## CdHg2Zn2Se5 (space group R3m)
DFT-PBEsol results
remark: without LO-TO splitting
maximum zone-center phonon frequency (no LO-TO splitting): 222 1/cm